Y4S5Te (C2/m) by HSE06 => calculated smallest direct gap 1.147 eV, hole mass (harmonic mean over directions) 0.581 m_e
Ti4Pt4In2BiSb (I-4), +1.5% uniaxial strain along [110] by HSE06 => calculated smallest direct gap 1.165 eV
Al2 Ga1 N4 Sc1 (Cmmm, no. 65), -1.2% uniaxial deformation along [100] by HSE06 => calculated smallest direct gap 3.620 eV
1T-SnSe2 (P-3m1), +3% biaxial strain in the (0001) plane, other dimensions held by HSE12s => calculated smallest direct gap 1.350 eV; vs observed: unstrained SnSe2 (CdI2 type (C6), P-3m1): smallest direct gap = 1.62 eV (direct transition, optical absorption)
CaIn2TiO6 (R3), at 3 GPa by TASK => calculated smallest direct gap 4.147 eV
KCO2H (Cmcm) by HSE06 => calculated smallest direct gap 6.034 eV
As1 S2 Sb3 Se4 (Cm, no. 8) by HSE06+D3(BJ) => calculated smallest direct gap 0.420 eV
Cd1 Cu2 Se1 Si1 Te3 (Cm, no. 8) by r2SCAN+rVV10+SOC => calculated smallest direct gap 0.573 eV
Hf3 S8 Zr1 (P2/m, no. 10) by r2SCAN+rVV10 => calculated smallest direct gap 0.853 eV
Ba2 Hf1 O4 (I4/mmm, no. 139) by RS-DDH => calculated smallest direct gap 5.806 eV
Mg3Hg2Se3Te2 (Cm) by HSE06 => calculated smallest direct gap 1.180 eV, hole mass (harmonic mean over directions) 0.437 m_e
Br6 Rb1 Sc1 Zn1 (P312, no. 149) by r2SCAN+D3(BJ)+SOC => calculated smallest direct gap 3.232 eV